Computed values

Crystal, Space group, System, Method, Dissociative adsorption barrier of gas-phase CO (RPBE) [eV], RPBE energy barrier for CO dissociation from the molecularly adsorbed state [eV], ETS for CO dissociation in RPBE [eV], RPBE molecular adsorption energy of CO [eV], RPBE dissociative adsorption energy of CO (adjacent fragments) [eV]
NiMoP, "P-62m, no. 189", (11-21) surface plane, RPBE, 0.25, 1.96, 0.25, -1.71, -1.18